First-principles data

PBEsol run on cotunnite-type CaF2, neutral point defect V_F (3-fold site), 24-atom supercell finished: net spin magnetic moment per cell = 1 μ_B, largest atomic spin magnetic moment = 0.035 μ_B
PET-OMat-S (machine-learned potential) run on Ge3Si5 (No. 38), neutral point defect V_Si (next to 4 Si), +4.5% biaxial (001) strain, 32-atom supercell, Ge-rich conditions finished: ΔE_f = 3.60 eV
PBE run on (100)-oriented Hf2CN surface (No. 12), 14.6 Å thick finished: calculated E_gap = 0.00 eV
PBEsol run on InGaAl4P6 (No. 156) finished: cell volume per atom = 21.2 Å^3/atom
LDA run on (001)-oriented Nb2WMo2 surface (No. 12), 8.2 Å thick finished: surface energy per unit area = 3.60 J m⁻²
SevenNet-l3i5 (machine-learned potential) run on (100)-oriented TiPtSi2 surface (No. 31), 8.1 Å thick finished: surface energy per unit area = 0.96 J m⁻²
MACE-MPA-0 (machine-learned potential) run on Cr3Si-type Mo3Al, point defect Mn_Al, substituted fraction x = 1/8 finished: ΔE_sub = 1.08 eV
SevenNet-l3i5 (machine-learned potential) run on (10-10)-oriented Zr2InC MAX phase surface (No. 194), 8.7 Å thick finished: surface energy per unit area = 1.48 J m⁻²
LAK run on PdNiP (No. 157) finished: DOS within ~0.4 eV of E_F = 0.488 states/eV per atom
r²SCAN run on fluorite-type Al2Cu (Fm-3m), neutral Al-on-Cu antisite, 24-atom cell finished: average displacement of first-nearest-neighbor atoms away from the defect site = 0.129 Å, largest host-atom relaxation distance = 0.129 Å
HSE06@PBE run on BiSb3Se2Te4 (No. 8), 2D form, 1 layer thick finished: calculated direct band gap = 1.356 eV
PBE+D3(BJ) run on Ga2TeSe (R-3m), (11-20) surface, 7.9 Å film (remark: doubtful: it includes the strain energy of another functional's geometry) finished: surface energy per unit area = 0.49 J m⁻²